DFT results

Within DFT (PBEsol), In replacing Al in AlCuNi in I4mm (substituted fraction x = 1/9) is found to have an electronic DOS in a window of about ±0.4 eV centered on the Fermi energy of 0.438 states/eV per atom.

Within r2SCAN+rVV10, Al replacing Ge (next to 4 Sn) in SnGe2 in P3m1 (substituted fraction x = 1/16) is found to have an electronic DOS in a window of about ±0.4 eV centered on the Fermi energy of 0.126 states/eV per atom.

NiSi in Pmmn was studied in r2SCAN meta-GGA, where its electronic DOS in a window of about ±0.4 eV centered on the Fermi energy equals 0.263 states/eV per atom.

C40 TaSi2 was studied in revTPSS, where its electronic DOS in a window of about ±0.4 eV centered on the Fermi energy equals 0.302 states/eV per atom.

Se replacing N in NbTaN in P3m1 (substituted fraction x = 1/9) was studied in DFT (PBEsol), where its electronic DOS in a window of about ±0.4 eV centered on the Fermi energy equals 0.478 states/eV per atom.

Mo2WTaS8 in P-6m2 was studied in PBE+D3(BJ) (remark: doubtful), where its electronic DOS in a window of about ±0.4 eV centered on the Fermi energy equals 0.174 states/eV per atom.

Within DFT (PBEsol), a neutral Al-site vacancy (next to 11 Al and 1 Ni) in Al7Ni in P-1 (supercell of 32 atoms) is found to have an electronic DOS in a window of about ±0.4 eV centered on the Fermi energy of 0.421 states/eV per atom.

Ti2Zr2HfN5 in R-3m was studied in revTPSS, where its electronic DOS in a window of about ±0.4 eV centered on the Fermi energy equals 0.348 states/eV per atom.

umangite (Cu3Se2) was studied in DFT (PBEsol), where its electronic DOS in a window of about ±0.4 eV centered on the Fermi energy equals 0.567 states/eV per atom.

A neutral Al-site vacancy in AlNi in R-3m (supercell of 32 atoms) was studied in DFT (PBE), where its electronic DOS in a window of about ±0.4 eV centered on the Fermi energy equals 0.564 states/eV per atom.

Within DFT (PBEsol), Ni8Mg3MnSn4 in Pm-3m is found to have an electronic DOS in a window of about ±0.4 eV centered on the Fermi energy of 0.568 states/eV per atom, a spin polarization near the Fermi level of -9.42 % and a maximum site-projected spin moment of 3.480 μ_B.

A neutral In antisite on the Cu site in In4CuAg in I422 (supercell of 24 atoms) was studied in r2SCAN+D3(BJ) (remark: doubtful), where its electronic DOS in a window of about ±0.4 eV centered on the Fermi energy equals 0.349 states/eV per atom.

Al2NAs in P3m1 was studied in RPBE+D3, where its electronic DOS in a window of about ±0.4 eV centered on the Fermi energy equals 0.108 states/eV per atom.

Within rSCAN, Ga replacing Co (site 4 of 4) in NiCo4Fe in P3m1 (biaxial ε_∥ = +1% on (0001), 25% Ga) is found to have an electronic DOS in a window of about ±0.4 eV centered on the Fermi energy of 0.766 states/eV per atom, a spin polarization near the Fermi level of -61.78 %, a total magnetic moment per cell of 8.427 μ_B and a maximum site-projected spin moment of 2.819 μ_B.

Within DFT (PBE), Sn replacing Al (site 2 of 5) in Al10TiNb in P312 (substituted fraction x = 1/30) is found to have an electronic DOS in a window of about ±0.4 eV centered on the Fermi energy of 0.566 states/eV per atom.

Nb2C in P-3m1 was studied in DFT (PBE), where its electronic DOS in a window of about ±0.4 eV centered on the Fermi energy equals 0.500 states/eV per atom.

Within r2SCAN meta-GGA, W2Zr2C3 in R3m is found to have an electronic DOS in a window of about ±0.4 eV centered on the Fermi energy of 0.367 states/eV per atom.

Within r2SCAN+rVV10, Sn4As3 in R-3m is found to have an electronic DOS in a window of about ±0.4 eV centered on the Fermi energy of 0.305 states/eV per atom.

Within DFT-LDA, TaZrPb2O6 in P4/mmm is found to have an electronic DOS in a window of about ±0.4 eV centered on the Fermi energy of 0.366 states/eV per atom.

Within PBEsol+D3, a neutral Si antisite on the Ge site (site 1 of 2) in Si2CGe in R3m (supercell of 32 atoms) is found to have an electronic DOS in a window of about ±0.4 eV centered on the Fermi energy of 0.205 states/eV per atom.

Fe replacing Cu in CuLi2O2 in C2/m (substituted fraction x = 1/5) was studied in DFT-LDA (remark: doubtful), where its electronic DOS in a window of about ±0.4 eV centered on the Fermi energy equals 0.454 states/eV per atom and its spin polarization near the Fermi level equals -17.48 %.

IrPtPd2Si4 in Pm was studied in r2SCAN meta-GGA, where its electronic DOS in a window of about ±0.4 eV centered on the Fermi energy equals 0.216 states/eV per atom.

Hf replacing Ti in C54 TiSi2 in Fddd (substituted fraction x = 1/12) was studied in optB88-vdW, where its electronic DOS in a window of about ±0.4 eV centered on the Fermi energy equals 0.367 states/eV per atom.

Within DFT (PBE), HfTiSe2Te2 in P3m1 is found to have an electronic DOS in a window of about ±0.4 eV centered on the Fermi energy of 0.350 states/eV per atom.

Within WC, Zn replacing In in InHg in R-3m (doped with 25% zinc) is found to have an electronic DOS in a window of about ±0.4 eV centered on the Fermi energy of 0.357 states/eV per atom.

Within DFT (PBE), O replacing N (site 2 of 4) in Zr8CN7 in P-1 (substituted fraction x = 1/14) is found to have an electronic DOS in a window of about ±0.4 eV centered on the Fermi energy of 0.312 states/eV per atom.

PtCoSi2 in Pmn21 was studied in r2SCAN meta-GGA, where its electronic DOS in a window of about ±0.4 eV centered on the Fermi energy equals 0.206 states/eV per atom.

Within DFT (PBEsol), Ga4Ti2Zr in I4/mmm is found to have an electronic DOS in a window of about ±0.4 eV centered on the Fermi energy of 0.668 states/eV per atom.

Within WC, a neutral W-site vacancy (site 2 of 2) in W4Ta3 in R3 (supercell of 35 atoms) is found to have an electronic DOS in a window of about ±0.4 eV centered on the Fermi energy of 0.677 states/eV per atom.

Within r2SCAN meta-GGA, a neutral Nb-site vacancy (3-fold site) in VNb2Ta3N6 in P3 (supercell of 36 atoms) is found to have an electronic DOS in a window of about ±0.4 eV centered on the Fermi energy of 0.240 states/eV per atom.

Mo replacing Re in ReTiSi in P31m (substituted fraction x = 1/9) was studied in DFT (PBEsol), where its electronic DOS in a window of about ±0.4 eV centered on the Fermi energy equals 0.348 states/eV per atom.

GaRhLi2 in I-4m2 (-3% biaxial strain in the (001) plane) was studied in DFT (PBEsol), where its electronic DOS in a window of about ±0.4 eV centered on the Fermi energy equals 0.322 states/eV per atom.